Q: What does r2SCAN+rVV10 give for P-421m BaS3(100)/P21/m V2O5(001)?
A: The work of separation is 0.703 J/m², the shortest distance across is 2.62 Å and the interface dipole is -2.20 eV.

Q: What does r2SCAN+rVV10 with HSE06 band edges give for the Fm-3m CaS(100)/R-3m NaInSe2(10-14) heterojunction?
A: The valence offset (film less substrate) is -0.748 eV and the conduction offset (film less substrate) is 0.866 eV.

Q: What does DFT (r2SCAN) give for ordered ZnTe0.125Se0.875 in F-43m?
A: The density is 5.33 g/cm³, the energy above competing phases is 13 meV/atom and the cohesive energy is 2.79 eV/atom.

Task: estimate the HSE06+SOC result for In0.5Ga0.5As/In0.8125Al0.1875As0.125P0.875 on InAs0.25P0.75(001).
Answer: electron barrier from the first layer into the second 0.497 eV, hole barrier from the first layer into the second 0.421 eV, theoretical first layer's gap 0.555 eV and theoretical second layer's gap 1.47 eV

Task: estimate the r2SCAN+rVV10 result for rutile-type SiO2(100) covered by Ir(111).
Answer: spacing 3.11 Å

Q: What does r2SCAN+U give for the NiGeTeO6 (0001) surface in P312?
A: The ionization energy is 7.23 eV.

Q: What does r2SCAN+rVV10 with HSE06 band edges give for R-3m Y2C(0001) on a R-3m KTbS2(10-14) substrate (remark: this method failed a lab check: a barrier's change between two metals on one substrate; 4f levels left out)?
A: The electron barrier is 0.239 eV and the hole barrier is 2.90 eV.

Task: estimate the r2SCAN+rVV10 result for Fm-3m TiN(100)/F-43m ScNiSb(100) (remark: this method failed a lab check: work of separation).
Answer: work of separation 1.76 J/m²

Q: What does r2SCAN+rVV10 give for P-3c1 Mg4Nb2O9(0001) on P63/mmc WSe2(0001)?
A: The work of separation is 0.430 J/m², the shortest distance across is 2.85 Å and the interface dipole is -0.00181 eV.

Task: estimate the DFT (r2SCAN) result for the Ru3Lu–HfO2 interface (remark: a learned potential made the glass).
Answer: work function of the parted electrode 3.22 eV and unrelaxed work of separation 3.14 J/m²

Task: estimate the r2SCAN+rVV10 result for Pm-3m ScAl3(100)/P63/mmc GaS(0001) (remark: this method failed a lab check: work of separation).
Answer: work of separation 0.403 J/m²

Task: estimate the r2SCAN+rVV10 result for Pm-3m TiRu(100)/Fm-3m LaSe(100).
Answer: work of separation 2.55 J/m², shortest distance across 2.75 Å and contact potential 1.57 eV